luzonite Ga3AlAs4 in P-43m, P on Ga's site, an ordered alloy
functional: DD-RSH-CAM
shortest P–As bond length, q = +2: 2.36 angstrom
off-center distance of the P dopant, charge state +2: 0.01 angstrom
shortest P–As bond length, q = +1: 2.42 angstrom
off-center distance of the P dopant, charge state +1: 0.00 angstrom
shortest P–As bond length, q = 0: 2.47 angstrom
off-center distance of the P dopant, charge state 0: 0.00 angstrom